Simulation summary

A surface Zn atom (bonded to 3 O, and to I of the adsorbate; level with the adsorbate-free surface's top heavy atom) beside reacted SiH2I2 (split into H2ISi (on O and Zn) and I (on Zn)) on clean wurtzite ZnO(10-10) (surface coverage 0.75 nm⁻²) was studied in HSE06 ΔSCF on r2SCAN+rVV10 geometries (remark: its lab check passed, but had no case like this; other products may be lower), where its zinc 2p3/2 core-electron binding energy shift (ΔCEBE) from the same level in the substrate equals 0.33 eV.